CaLu2O4 in Fd-3m
functional: PBEsol, Reuss's bound at 300 K
B_R (300 K, PBEsol): 124 GPa

Ta6Ni16Si7 G phase
functional: PBEsol, Reuss's bound at 300 K
B_R (300 K, PBEsol): 237.6 GPa

M-type LuTaO4 in C2/c
functional: PBEsol, Reuss's bound at 300 K
B_R (300 K, PBEsol): 162.7 GPa

Sc2Hf5O13 in P1
functional: PBEsol, Reuss's bound at 300 K
B_R (300 K, PBEsol): 200 GPa

Na2ZrGe2O7 in P-1
functional: PBEsol, Reuss's bound at 300 K
B_R (300 K, PBEsol): 69 GPa

CsLuZn3Te5 in R3m
functional: PBEsol, Reuss's bound at 300 K
B_R (300 K, PBEsol): 37.9 GPa

CaAl2ThO6 in Pmn21
functional: PBEsol, Reuss's bound at 300 K
B_R (300 K, PBEsol): 177.6 GPa

Rh2Sb in Fm-3m
functional: PBEsol, Reuss's bound at 300 K
B_R (300 K, PBEsol): 175.2 GPa

Co2Nb4O13 in C2/m
functional: PBEsol, Reuss's bound at 300 K
B_R (300 K, PBEsol): 178 GPa

Th2Ir2In in P4/mbm
functional: PBEsol, Reuss's bound at 300 K
B_R (300 K, PBEsol): 131.8 GPa

TbAgO2 in R-3m
functional: PBEsol, Reuss's bound at 300 K
B_R (300 K, PBEsol): 113.5 GPa

NaHg2O2I in P6222
functional: PBEsol, Reuss's bound at 300 K
B_R (300 K, PBEsol): 29 GPa

rhabdophane-type LaPO4
functional: PBEsol, Reuss's bound at 300 K
B_R (300 K, PBEsol): 93 GPa
observed: LaPO4 (monazite, P21/c): bulk modulus = 99 GPa

Cu2Mg2Se2S in R3m
functional: PBEsol, Reuss's bound at 300 K
B_R (300 K, PBEsol): 72.1 GPa

Si in P2/m
functional: PBEsol, Reuss's bound at 300 K
B_R (300 K, PBEsol): 71 GPa
observed: Si (cubic diamond, Fd-3m): bulk modulus = 98 GPa (298 K)

VRuRhZn in P4/nmm
functional: PBEsol, Reuss's bound at 300 K
B_R (300 K, PBEsol): 236 GPa